Calculated properties

| Formula | Case | Method | Remark | Infrared intensity I⊥ (per cell, field perpendicular to the surface plane) [km/mol] |
|---|---|---|---|---|
| amorphous SiO2 slab bearing 4.1 OH per square nanometer of surface | band of the antisymmetric C-H stretch of CH3 bonded to Si (4 modes per cell) at the reacting site after the step O-H* + SiMe3(OMe) → O-SiMe2(OMe)* + CH4, 1.5 nm² per periodic cell | rev-vdW-DF2 | not checked against measurements; one small patch, and a learned potential made the glass; the product may have lower forms | 1.9 |